DFT results

Crystal  Symmetry  Case  Functional  Smallest-magnitude principal value of the ¹⁴N hyperfine tensor [MHz]  Nitrogen-14 hyperfine interaction tensor eigenvalue with the middle absolute value [MHz]  Largest-magnitude principal component of the nitrogen-14 hyperfine interaction [MHz]  Core spin-polarisation contribution to the ¹⁴N Fermi contact term [MHz]
β-trisilicon tetranitride  P6₃/m  rhenium substitutional on silicon (Re_Si), charge +1, spin 1, about Cs symmetry, nucleus: N with 2 Si at 1.76 Å and 1 Re at 1.94 Å, 1.94 Å from the atom with the most spin  HSE  2.59  -3.53  -5.61  -2.67
wurtzite GaN  P63mc  Sc on Ga's site next to a vacancy of Ga, charge -2, spin 1/2, about C1 symmetry, nucleus: N with 4 Ga at 1.95 to 1.96 Å, 2.97 Å from the atom with the most spin, the lower in isotropic coupling's size of 2 such  HSE  2.67  2.68  8.94  -1.97
hexagonal boron nitride  -  silicon-silicon pair (Si_B–Si_B), at the measured lattice, charge +1, spin 1/2, about C1 symmetry, nucleus: N with 1 B at 1.43 Å and 2 Si at 1.65 to 1.71 Å, 1.71 Å from the atom with the most spin  HSE  16.0  16.4  28.3  -3.53
2H-aluminium nitride  -  silicon-vacancy pair (Si_Al–V_Al), charge -1, spin 1/2, about C1 symmetry, nucleus: N with 4 Al at 1.89 to 1.90 Å, 2.9 Å from the atom with the most spin  HSE  2.31  2.31  8.09  -1.73